Computed values

[r²SCAN+rVV10] MgAg2SiSe4 (I-42m), (101) face (remark: perhaps lowered by a distortion): surface energy = 0.47 J/m²
[DFT (r2SCAN)] Lu2Sc3O7 (C2/m), (31-1) surface: surface energy = 1.29 J/m²
[r²SCAN+U+rVV10] TiVO5H (P21/c), (001) face: surface energy = 0.83 J/m²
[DFT (PBEsol)] hexagonal pentatitanium trisilicide, (0001) face: surface energy = 2.28 J/m²
[DFT (r2SCAN)] GaCoSc2 (Fm-3m), (331) face: surface energy = 1.69 J/m²
[r²SCAN+rVV10] Sc5Te4Se4 (R3m), (01-12) face: surface energy = 0.49 J/m²
[r²SCAN+U] Ni4CaO8 (R-3m), (01-12) face: surface energy = 0.94 J/m²
[DFT (r2SCAN)] Ni3Co13 (Amm2), (101) face: surface energy = 2.40 J/m²
[DFT (r2SCAN)] Cd3Cs2S4 (Ibam), (143) face: surface energy = 0.30 J/m²
[r²SCAN+rVV10] ordered IrTe1.5Se1.5 (Fdd2), (100) face: surface energy = 0.82 J/m²
[r²SCAN+rVV10] ordered Mg0.25Cd0.75Te (I-42m), (110) face: surface energy = 0.40 J/m²
[DFT (r2SCAN)] IrRuFeGe (P4/nmm), (100) face: surface energy = 1.48 J/m²
[r²SCAN+rVV10] Th3Ga3CsTe3 (P-31m), (0001) face, same facet, different termination: surface energy = 0.24 J/m²
[DFT (r2SCAN)] Re2V (I4/mmm), (213) face: surface energy = 3.54 J/m²
[r²SCAN+rVV10] AgIn(CO3)2 (R-3), (10-14) surface: surface energy = 0.67 J/m²
[DFT (r2SCAN)] LaBa2CsGe4 (Pmmn), (001) face: surface energy = 0.06 J/m²
[DFT (r2SCAN)] AlKP2 (P212121), (001) face: surface energy = 0.26 J/m²
[r²SCAN+rVV10] K4SnSe4 (P-43n), (110) surface: surface energy = 0.50 J/m²
[DFT (r2SCAN)] SrZn5 (P6/mmm), (10-10) surface: surface energy = 0.91 J/m²
[DFT (r2SCAN)] monoclinic barium bismuthate (C2/m), (31-1) face (remark: perhaps lowered by a distortion): surface energy = 0.63 J/m²
[DFT (r2SCAN)] TaUN3 (Pnma), (010) face: surface energy = 1.76 J/m²
[DFT (r2SCAN)] Fe3Zr (R-3m), (01-15) face: surface energy = 2.44 J/m²
[DFT (r2SCAN)] CoFe3Sc2 (R-3m), (21-31) face: surface energy = 2.25 J/m²
[DFT (r2SCAN)] PbCd4Zr5B8 (P-6m2), (0001) face (remark: perhaps lowered by a distortion): surface energy = 0.27 J/m²
[DFT (r2SCAN)] Ga4BeIr6Si (P4mm), (001) face: surface energy = 1.18 J/m²
[DFT (r2SCAN)] lithium metaarsenate (R3c), (11-20) face: surface energy = 0.83 J/m²
[DFT (r2SCAN)] LaAg35 (P4/mmm), (110) surface: surface energy = 0.93 J/m²
[DFT (PBEsol)] Pd5MgTe (P4/mmm), (112) face: surface energy = 1.25 J/m²
[DFT (r2SCAN)] WSi (P213), (100) surface: surface energy = 2.50 J/m²
[DFT (r2SCAN)] Os3Nd2SrSi9 (Fmm2), (301) face: surface energy = 1.45 J/m²
[DFT (r2SCAN)] OsSi2P4 (Cc), (010) face: surface energy = 1.70 J/m²
[DFT (r2SCAN)] TaTiZrLiC2S2 (R3m), (0001) face: surface energy = 0.75 J/m²